| Compound | Symmetry | Theory | Remark | Result |
|---|---|---|---|---|
| Ag2TeF6 | P-31m | SevenNet-l3i5+D3(BJ) (machine-learned potential) | doubtful: the cell is unstable against strain in DFT | Hill-averaged shear modulus GH 3.84 GPa; Hill Young's modulus EH 11.18 GPa; elastic stiffness c11 48.24 GPa; elastic stiffness c12 39.08 GPa; elastic stiffness c13 52.51 GPa; elastic stiffness c33 72.20 GPa |
| ordered Mg0.4Cd0.4Zn0.2Te | I-4m2, no. 119 | r2SCAN meta-GGA | - | calculated band gap 1.81 eV |
| ordered In0.5Ga0.375Al0.125As | P-4m2, no. 115 | DFT (PBEsol) | - | formation energy from the elements -0.25 eV atom⁻¹ |
| MgTiTeO6 | P312, no. 149 | HSEsol | - | calculated Eg^dir 4.330 eV |